DFT results

(CH3)3CNH2 adsorbed on Ru(0001) precovered with hexafluoroacetylacetonate at 1.3 per nm², 1.59 nm² cell, hfac: hexafluoroacetylacetonate
functional: optB88-vdW//rev-vdW-DF2
remark: the same calculation in rev-vdW-DF2 missed its lab check on clean surfaces; the clean surface's cell may differ in width
ΔΔE_ads vs. clean surface (positive = weaker binding): -0.68 eV